First-principles data

CuFe₄NiO₈ in C2/m, monoclinic was studied in r2SCAN+U, where its incompressibility equals 193 GPa.
Br₄HfI₂K₂ in I4/mmm, tetragonal was studied in r2SCAN+rVV10, where its K 3p electron count per atom (filled states) equals 6.0, its centroid of the occupied K 3p PDOS (E_VBM = 0) equals -12.92 eV, its Hf 5d electron count per atom (filled states) equals 2.6, its I 5p electron count per atom (filled states) equals 5.4, its centroid of the occupied I 5p PDOS (E_VBM = 0) equals -1.23 eV and its Br 4p electron count per atom (filled states) equals 5.4.
HfSe in P-6m2 was studied in r²SCAN, where its mean Hf Bader volume equals 16.1 Å3 and its mean Se Bader volume equals 22.6 Å3.
Within r²SCAN, Mn₃S₆Tl₂ in C2/m, monoclinic is found to have a partial DOS of Tl 6s states at EF per eV and Tl atom of 0.058, a partial DOS of Tl 6p states at EF per eV and Tl atom of 0.17, a partial DOS of Mn 3d states at EF per eV and Mn atom of 0.43 and a partial DOS of S 3p states at EF per eV and S atom of 0.37.
NiO₆PtTa in P4₂nm, tetragonal was studied in r2SCAN+U (remark: metallic, and in good metals electrons carry most of the heat), where its ratio of bulk to shear moduli (K/G) equals 2.60, its longitudinal speed of sound equals 5.91 km s⁻¹, its transverse acoustic velocity equals 2.98 km s⁻¹, its mean sound velocity vm equals 3.34 km s⁻¹, its Debye temperature TD equals 447 K and its minimum lattice thermal conductivity equals 1.3 W/m·K.
NiRhY₄ in C2/c, monoclinic was studied in r²SCAN, where its Y 4d electron count per atom (filled states) equals 2.0, its mean energy of the filled yttrium 4d states measured from the Fermi level equals -1.75 eV, its Ni 3d electron count per atom (filled states) equals 8.9, its mean energy of the filled nickel 3d states measured from the Fermi level equals -2.06 eV, its Rh 4d electron count per atom (filled states) equals 8.4 and its mean energy of the filled rhodium 4d states measured from the Fermi level equals -2.70 eV.
Within r²SCAN, Ag₃La₄Pt in P4/mmm, tetragonal is found to have a nearest-neighbour bond length d(La–Pt) of 3.16 angstrom and a nearest-neighbour bond length d(La–Ag) of 3.26 angstrom.
Within r2SCAN+U, BaCo2O4 in Pmmn is found to have an elastic stiffness C11 of 278 GPa, an elastic stiffness C12 of 67.8 GPa, an elastic stiffness C13 of 93.9 GPa, an elastic stiffness C22 of 302 GPa, an elastic stiffness C23 of 76.2 GPa and an elastic stiffness C33 of 287 GPa.